Computed values

Crystal  Symmetry  System  Method  Remark  Result
Nb4N3  I4/mmm  Mo migration by the interstitial mechanism  r²SCAN  -  Q_B(Mo, TS) from Bader charge analysis 0.33 e; transition-state molybdenum magnetic moment 0 μB; V_rel (saddle point) 24.7 Å^3; d_min(Mo-N) at the TS 1.90 Å; d_min(Mo-Nb) at the TS 2.23 Å
2H-WS2  P63/mmc  Mo on W's site next to a vacancy of S, 2H polytype, at the measured lattice, charge 0, atom: Mo with 5 S at 2.37 to 2.40 Å and 2 W at 3.03 Å, part of the defect  r²SCAN  -  net Bader charge on Mo in the ground state 1.08 e
bare Mo(110)  -  surface Mo atom (bonded to 10 Mo, and to C of the adsorbate; level with the adsorbate-free surface's top heavy atom) beside intact adsorbed Pt(MeCp)Me3, coverage 0.89 per nm²  r²SCAN on r²SCAN+rVV10 geometries  partly dissociated, with a bond stretched by over 18%  Mo Bader charge (ground state) 0.13 e; net Bader charge of the core-ionized molybdenum atom, core-hole charge included -0.32 e
an extra Mo atom in amorphous SiO2 of low density  -  charge +1, mean over cells' lowest sites  r²SCAN  the glass is a bond-switching model  net atomic charge of Mo from Bader analysis 0.88 e; spin moment of the whole cell (N↑ − N↓) 5 μB
Mo interstitial in a-Ta3N5  -  charge +6, mean over cells' lowest sites  r²SCAN  a learned potential made the glass  net atomic charge of Mo from Bader analysis 2.37 e; spin moment of the whole cell (N↑ − N↓) 0.0 μB
Mo interstitial in a-MgSiO3  -  charge +2, mean over cells' lowest sites  r²SCAN  a learned potential made the glass  net atomic charge of Mo from Bader analysis 1.44 e; spin moment of the whole cell (N↑ − N↓) 4 μB